Calculated properties

r2SCAN meta-GGA run on Au4Mg3Y2(10-10) surface (P-3m1), 12.3 Å thick film (remark: doubtful: the cell's symmetry or starting geometry may have kept it from a lower structure) finished: vacuum work function = 3.25 eV
DFT (PBEsol) run on ordered PbS0.25Se0.25Te0.5 (Cm) (remark: doubtful) finished: electron band mass = 0.12 mₑ
HSE06 hybrid DFT run on Al3Si2Y2(100) surface (C2/m), 19.8 Å thick film (remark: doubtful: it includes the strain energy of another functional's geometry) finished: specific surface energy = 1.34 J m⁻²
DFT (PBEsol) run on Cu2HfSe3 (C2/m) finished: lowest optical-branch frequency at the BZ center (negative for an imaginary mode) = 40.45 1/cm
MGGAC run on GaInSe3 (Cc) finished: harmonic mean of the directional hole effective masses = 0.526 mₑ
HSE06 hybrid DFT run on Ga5InN6(100) surface (C2), 9.7 Å thick film finished: specific surface energy = 1.81 J m⁻²
r2SCAN meta-GGA run on Cu2SSe2Si (Cmc21) finished: cell volume per atom = 19.5 Å3/atom
optB88-vdW run on ordered Si0.5Ge0.5 (P-1), Li_i^0, Si-rich limit, 32-atom supercell (remark: doubtful: it includes the strain energy of another functional's geometry) finished: ΔEf = 0.45 eV
HSE06 hybrid DFT run on Al3Cu2Rh(11-20) surface (P-3m1), 4.2 Å thick film (remark: doubtful: it includes the strain energy of another functional's geometry) finished: specific surface energy = 1.42 J m⁻²
HSE12 run on NiCu2Sn4 (C2/m), (001) surface, 10.3 Å film finished: computed energy band gap = 0.00 eV
SevenNet-0 (machine-learned potential) run on Au8Ag3In2 (Cmmm) finished: lowest optical-branch frequency at the BZ center (negative for an imaginary mode) = 33.10 1/cm
DFT-LDA run on Ag2Bi2Sr(100) surface (P4/nmm), 9.5 Å thick film (remark: doubtful: it includes the strain energy of another functional's geometry) finished: specific surface energy = 0.75 J m⁻²
DFT-LDA run on GaAl5As5Sb (Pm), neutral As vacancy (site 4 of 5), 48-atom cell, from the pure elements (remark: doubtful: it includes the strain energy of another functional's geometry) finished: ΔEf = 4.20 eV
vdW-DF2 run on Fe5Al6 (C2/m), Cr substituting for Fe (8-fold site), 1 in 15 finished: N(E) within ~0.4 eV of EF = 0.976 states/eV per atom, spin polarization near EF = -33.33 %, cell spin magnetic moment = 10.9 μB, highest spin magnetic moment among all atomic sites = 2.429 μB
r2SCAN meta-GGA run on HfN6TiZr4 (P3m1), Mo_Zr (site 1 of 4), 1 in every 16 substituted finished: N(E) within ~0.4 eV of EF = 0.343 states/eV per atom
DFT (PBEsol) run on L12 uranium trialuminide (remark: not the ground state) finished: N(E) within ~0.4 eV of EF = 1.577 states/eV per atom, spin polarization near EF = 45.37 %, highest spin magnetic moment among all atomic sites = 1.732 μB